monoclinic hafnia in No. 14, Ti_{Hf}–v_{O} center, on the O site with 3 Hf neighbours at a mean 2.08 Å, net spin 1 μB at charge +1 and 2 μB at charge 0
functional: HSE06 hybrid DFT
generalised configuration coordinate offset ΔQ between the +1 and 0 charge states: 2.79 amu^½ Å
largest atomic displacement between the +1 and 0 charge states: 0.19 Å

diamond cubic Si in Fd-3m, Cd on Si's site, net spin 3 μB at charge +1 and 2 μB at charge 0
functional: HSE06 hybrid DFT
remark: the spin is unsure
generalised configuration coordinate offset ΔQ between the +1 and 0 charge states: 1.46 amu^½ Å
largest atomic displacement between the +1 and 0 charge states: 0.09 Å

HfSiO4 in I41/amd, N on O's site, net spin 1 μB at charge 0 and 0 μB at charge -1
functional: r2SCAN meta-GGA
generalised configuration coordinate offset ΔQ between the 0 and -1 charge states: 2.54 amu^½ Å
largest atomic displacement between the 0 and -1 charge states: 0.13 Å

beta-Si3N4 in P63/m, Al on Si's site next to C on Si's site, net spin 2 μB at charge +1 and 1 μB at charge 0
functional: HSE06 hybrid DFT
remark: the same atoms are lower as another defect
generalised configuration coordinate offset ΔQ between the +1 and 0 charge states: 1.55 amu^½ Å
largest atomic displacement between the +1 and 0 charge states: 0.29 Å

cubic BAs in F-43m, vanadium (V, which isn't a vacancy) on B's site, net spin 2 μB at charge 0 and 3 μB at charge -1, in a metastable form at charge -1
functional: DD-r2SCAN
generalised configuration coordinate offset ΔQ between the 0 and -1 charge states: 3.08 amu^½ Å
largest atomic displacement between the 0 and -1 charge states: 0.24 Å

wurtzite GaN in P63mc, P on N's site next to a vacancy of Ga, net spin 1 μB at charge -2 and 0 μB at charge -3
functional: DD-r2SCAN
remark: the same atoms are lower as another defect
generalised configuration coordinate offset ΔQ between the -2 and -3 charge states: 1.75 amu^½ Å
largest atomic displacement between the -2 and -3 charge states: 0.17 Å

corundum (aluminum oxide), N_{O}, net spin 0 μB at charge +3 and 1 μB at charge +2
functional: DD-r2SCAN
remark: it has rearranged away from the named sites
generalised configuration coordinate offset ΔQ between the +3 and +2 charge states: 3.52 amu^½ Å
largest atomic displacement between the +3 and +2 charge states: 0.55 Å

bixbyite indium(III) oxide in No. 206, Zn_{In}–H_{i} center, on the In site with 6 O neighbours at a mean 2.19 Å, net spin 1 μB at charge +1 and 0 μB at charge 0, in a metastable form at charge 0
functional: HISS
generalised configuration coordinate offset ΔQ between the +1 and 0 charge states: 3.49 amu^½ Å
largest atomic displacement between the +1 and 0 charge states: 0.28 Å

3C-silicon carbide in No. 216, v_{C}, net spin 0 μB at charge +2 and 1 μB at charge +1
functional: HSE06 hybrid DFT
generalised configuration coordinate offset ΔQ between the +2 and +1 charge states: 1.64 amu^½ Å
largest atomic displacement between the +2 and +1 charge states: 0.13 Å

low quartz (silicon dioxide), F_{O}–Mg_{Si} center, net spin 1 μB at charge +2 and 0 μB at charge +1
functional: HSE06 hybrid DFT
remark: it has rearranged away from the named sites
generalised configuration coordinate offset ΔQ between the +2 and +1 charge states: 2.53 amu^½ Å
largest atomic displacement between the +2 and +1 charge states: 0.30 Å

vacant oxygen site near the boundary between the Al2O3 overlayer and indium-terminated InP(001), 0.1 Å into the amorphous Al2O3 from interface 1, the upper cation-terminated (001) face of InP against Al2O3, at a site bonded to 1 Al + 2 In
functional: HSE06 hybrid DFT
remark: one site in one model; includes a wider rearrangement of the stack; not converged with the cell's size; a lower structure may be missing; this method missed its lab check; includes rebonding
mass-weighted structural difference between the equilibrium geometries in charge states +2 and 0: 17.1 amu^½ Å

zinc-blende GaAs in F-43m, O on As's site next to a vacancy of As, net spin 1 μB at charge -1 and 0 μB at charge -2, in a metastable form at charge -1
functional: HSE06 hybrid DFT
remark: one charge is never the lowest (negative U); the same atoms are lower as another defect
generalised configuration coordinate offset ΔQ between the -1 and -2 charge states: 8.33 amu^½ Å
largest atomic displacement between the -1 and -2 charge states: 0.71 Å